Computed values

* BaCu₂Se₂ (space group P3̄m1), on the lattice of SrCu2Se2: HSE06 mean distance to the nearest neighbour 2.595 Å, mean distance from the Ba site to its 6 nearest neighbours 3.124 Å
* Ag₂HgGeSSe₃ (space group Cm), +1% biaxial strain in the (001) plane, other dimensions held: r²SCAN mean distance to the nearest neighbour 2.424 Å, shortest distance from Ag to its first shell of neighbours 2.511 Å, longest distance from Ag to its first shell of neighbours 2.685 Å
* SrNiGaGe2 (space group I4mm), on the lattice of SrNiSnGe2: r²SCAN mean distance to the nearest neighbour 2.634 Å, mean distance from the Ga site to its 5 nearest neighbours 2.746 Å
* MgCr₂O₅ (space group Cmcm), on the lattice of MgV2O5: r²SCAN mean distance to the nearest neighbour 1.796 Å, mean distance from the Cr site to its first shell of neighbours 1.643 Å